As2S9 (R32, rhombohedral) by r2SCAN+rVV10 → smallest vertical gap to the next band up among states near the conduction band edge 0.86 eV, m*_e along the lightest axis 0.46 m0, largest principal value of the conduction-band effective mass tensor 0.62 m0, abs(E_c↑ − E_c↓) 0.00 eV, interband spacing to the next-higher band at the electron band edge 1.00 eV, minimum VB1–VB2 splitting over states near the VBM 0.00 eV
LiCa2Mg12Ni4AlO20 (Cm, monoclinic) by r2SCAN+U+rVV10 → smallest vertical gap to the next band up among states near the conduction band edge 0.09 eV, m*_e along the lightest axis 1.88 m0, abs(E_c↑ − E_c↓) 0.00 eV, interband spacing to the next-higher band at the electron band edge 0.11 eV, minimum VB1–VB2 splitting over states near the VBM 0.15 eV, effective hole mass m_h* along the direction of smallest mass 1.12 m0
Rb2Ge2Se5 (I-42m, tetragonal) by r2SCAN+rVV10 → smallest vertical gap to the next band up among states near the conduction band edge 0.27 eV, m*_e along the lightest axis 0.43 m0, largest principal value of the conduction-band effective mass tensor 0.52 m0, abs(E_c↑ − E_c↓) 0.00 eV, interband spacing to the next-higher band at the electron band edge 0.39 eV, minimum VB1–VB2 splitting over states near the VBM 0.15 eV
boron nitride (Fmm2, orthorhombic) by r2SCAN+rVV10 (remark: or more) → smallest vertical gap to the next band up among states near the conduction band edge 5.00 eV, interband spacing to the next-higher band at the electron band edge 5.00 eV, minimum VB1–VB2 splitting over states near the VBM 3.00 eV, energy separation between the highest and second-highest valence bands at the VBM k-point 3.00 eV
GeSe2 (Fdd2) by r2SCAN+rVV10 → smallest vertical gap to the next band up among states near the conduction band edge 0.16 eV, m*_e along the lightest axis 1.16 m0, largest principal value of the conduction-band effective mass tensor 2.35 m0, abs(E_c↑ − E_c↓) 0.00 eV, interband spacing to the next-higher band at the electron band edge 0.40 eV, minimum VB1–VB2 splitting over states near the VBM 0.00 eV
CaMg7Ni2O10 (C2/m, monoclinic) by r2SCAN+U+rVV10 → smallest vertical gap to the next band up among states near the conduction band edge 0.00 eV, m*_e along the lightest axis 1.90 m0, largest principal value of the conduction-band effective mass tensor 32.1 m0, abs(E_c↑ − E_c↓) 0.00 eV, interband spacing to the next-higher band at the electron band edge 0.02 eV, minimum VB1–VB2 splitting over states near the VBM 0.00 eV
arsenic pentasulfide (Fdd2, orthorhombic) by r2SCAN+rVV10 → smallest vertical gap to the next band up among states near the conduction band edge 0.09 eV, m*_e along the lightest axis 0.47 m0, largest principal value of the conduction-band effective mass tensor 2.48 m0, abs(E_c↑ − E_c↓) 0.00 eV, interband spacing to the next-higher band at the electron band edge 0.45 eV, minimum VB1–VB2 splitting over states near the VBM 0.02 eV
silicon disulfide (Fdd2, orthorhombic) by r2SCAN+rVV10 → smallest vertical gap to the next band up among states near the conduction band edge 0.00 eV, m*_e along the lightest axis 0.36 m0, largest principal value of the conduction-band effective mass tensor 7.67 m0, abs(E_c↑ − E_c↓) 0.00 eV, interband spacing to the next-higher band at the electron band edge 0.17 eV, minimum VB1–VB2 splitting over states near the VBM 0.00 eV
gallium(III) sulfide (P2_1, monoclinic) by r2SCAN+rVV10 → smallest vertical gap to the next band up among states near the conduction band edge 0.21 eV, m*_e along the lightest axis 0.31 m0, largest principal value of the conduction-band effective mass tensor 0.46 m0, abs(E_c↑ − E_c↓) 0.00 eV, interband spacing to the next-higher band at the electron band edge 0.29 eV, minimum VB1–VB2 splitting over states near the VBM 0.04 eV
Zn2Be8Se7S3 (P2) by r2SCAN+rVV10 → smallest vertical gap to the next band up among states near the conduction band edge 0.30 eV, m*_e along the lightest axis 0.29 m0, largest principal value of the conduction-band effective mass tensor 0.48 m0, abs(E_c↑ − E_c↓) 0.00 eV, interband spacing to the next-higher band at the electron band edge 0.31 eV, minimum VB1–VB2 splitting over states near the VBM 0.01 eV